First-principles data

AgAlZrSe4 [I-4] by DFT-r2SCAN -> V/N 28.3 Å3/atom
Sr2SnO4 [#138] by PET-OMAD-S (machine-learned potential) -> V/N 14.8 Å3/atom
Ba2CdSb2 [Cmc21] by DFT-PBEsol -> V/N 36.7 Å3/atom
MoTaSe4 [#12] by rev-vdW-DF2 -> V/N 21.1 Å3/atom